Computed values

1. trigonal MgCd3S3Se [P3m1], P = 1 GPa: HSE03 lowest optical phonon at the zone centre (negative if imaginary) 32.98 cm⁻¹